Simulation summary

We ran r²SCAN on Bi₂PS in R-3m, No. 166 and found that its energy of formation is -0.02 eV/atom.
When In4NAs2P in P3m1 is calculated with revTPSS (remark: doubtful: it includes the strain energy of another functional's geometry), the energy of formation is 0.05 eV/atom.
When InGa₃Sb₂As₂ in Amm2, No. 38 is calculated with OFR2, the energy of formation is -0.23 eV/atom.
When Ta₂Mo₂CN in Pm, No. 6 is calculated with r²SCAN, the energy of formation is -0.50 eV/atom.
We ran GGA-PBEsol on YScZnIn in F-43m, No. 216 and found that its energy of formation is -0.43 eV/atom.
We ran SevenNet-0 (machine-learned potential) on RuNiIr in I4mm, No. 107 and found that its energy of formation is 0.04 eV/atom.
When La₂ScIn₃Te₆ in Cm, No. 8 is calculated with PET-OMat-S (machine-learned potential), the energy of formation is -0.98 eV/atom.
We ran GGA-PBEsol on BaMgS₂ in Pnma, No. 62 and found that its energy of formation is -1.80 eV/atom.
We ran GGA-PBEsol on TaNiSi₄ in R-3m, No. 166 and found that its energy of formation is -0.28 eV/atom.
We ran MACE-MPA-0 (machine-learned potential) on YTiO in P4/nmm, No. 129 and found that its energy of formation is -1.92 eV/atom.
We ran N12 on CaAuMnSi₂ in I-4m2, No. 119 and found that its energy of formation is -0.42 eV/atom.
We ran PET-OMat-S (machine-learned potential) on La₂NiSn in R3m, No. 160 and found that its energy of formation is -0.43 eV/atom.
When SrTiPt₂Al in I-4m2, No. 119 is calculated with PBEsol+SOC (remark: doubtful: it includes the strain energy of another functional's geometry), the energy of formation is -0.83 eV/atom.
When W2MnCr3 in Amm2 is calculated with GGA-PBEsol, the energy of formation is 0.09 eV/atom.
We ran PET-OMat-S (machine-learned potential) on Rb3K3Te2SSe3 in R3 and found that its energy of formation is -0.90 eV/atom.
When Y₂Ni₂Te in P-6m2, No. 187 is calculated with GGA-PBEsol, the energy of formation is -0.80 eV/atom.
When IrAsO₄ in I4₁md, No. 109 is calculated with MACE-MPA-0 (machine-learned potential), the energy of formation is -1.03 eV/atom.
We ran MACE-MPA-0 (machine-learned potential) on Sc₂AsSe in R-3m, No. 166 and found that its energy of formation is -1.54 eV/atom.
We ran SG4 on Cu₃AgGe₂S₄Te₂ in P1, No. 1 and found that its energy of formation is -0.19 eV/atom.
We ran GGA-PBEsol on Ti₂NbN₃ in Immm, No. 71 and found that its energy of formation is -1.68 eV/atom.
We ran rVV10 on CuC2N2S2 in P-1 and found that its energy of formation is 0.15 eV/atom.
When VReS₃Se in P3m1, No. 156 is calculated with RPA@r2SCAN, the energy of formation is -0.67 eV/atom.
When InMg₅ in P4/mmm, No. 123 is calculated with PET-OMAD-S (machine-learned potential), the energy of formation is -0.04 eV/atom.
We ran PBEsol+D3 on Zn₃SeTe₂ in I-4m2, No. 119 and found that its energy of formation is -0.44 eV/atom.